Calculated properties

We ran r²SCAN+U on Bi4CuCoO8 (P-4) and found that its density ρ is 8.28 g cm⁻³ and its energy above the convex hull of competing phases is 66 meV per atom.
We ran r2SCAN meta-GGA on triuranium disilicide (P4/mbm) (NM calculation) and found that its density ρ is 13.03 g cm⁻³, its cohesive energy (E_coh) is 5.25 eV per atom and its DOS at EF is 1.917 per eV per atom. Experiment gives U3Si2 (tetragonal, P4/mbm) a density of 12.2 g/cm³ (X-ray density).
We ran DFT (PBE) on RbAuTe (P6_3/mmc) and found that its density ρ is 6.44 g cm⁻³, its energy above the convex hull of competing phases is 9 meV per atom, its cohesive energy (E_coh) is 2.76 eV per atom and its DOS at EF is 0.03 per eV per atom.
We ran r2SCAN meta-GGA on Na6Mn5Te8 (C2) and found that its density ρ is 4.12 g cm⁻³ and its cohesive energy (E_coh) is 3.01 eV per atom.
When CsBeAlP2 (I-4m2) is calculated with r2SCAN meta-GGA, the density ρ is 3.39 g cm⁻³, the energy above the convex hull of competing phases is -15 meV per atom and the cohesive energy (E_coh) is 3.64 eV per atom.
When Ca2InTaO6 (P2_1/c) is calculated with DFT (PBE), the density ρ is 6.11 g cm⁻³, the energy above the convex hull of competing phases is 1 meV per atom and the cohesive energy (E_coh) is 5.99 eV per atom.
We ran r2SCAN meta-GGA on YGe3 (Pm-3m) and found that its density ρ is 6.40 g cm⁻³, its energy above the convex hull of competing phases is 184 meV per atom, its cohesive energy (E_coh) is 4.27 eV per atom and its DOS at EF is 0.53 per eV per atom.
We ran r²SCAN+rVV10 on LaAgOTe (P4/nmm) and found that its density ρ is 7.38 g cm⁻³, its energy above the convex hull of competing phases is -14 meV per atom and its cohesive energy (E_coh) is 5.32 eV per atom.
When Sr3MgSn2 (P21/m) is calculated with r2SCAN meta-GGA, the density ρ is 4.26 g cm⁻³, the energy above the convex hull of competing phases is 22 meV per atom, the cohesive energy (E_coh) is 2.96 eV per atom and the DOS at EF is 0.02 per eV per atom.
When Si2B11O10S7 (P-3) is calculated with r²SCAN+rVV10, the density ρ is 2.37 g cm⁻³.
We ran r²SCAN+D4 on Se2Br (Cm) and found that its density ρ is 3.87 g cm⁻³ and its energy above the convex hull of competing phases is 72 meV per atom.
When BaPd(BO3)2 (R-3) is calculated with r2SCAN meta-GGA, the density ρ is 4.83 g cm⁻³, the energy above the convex hull of competing phases is 30 meV per atom and the cohesive energy (E_coh) is 5.70 eV per atom.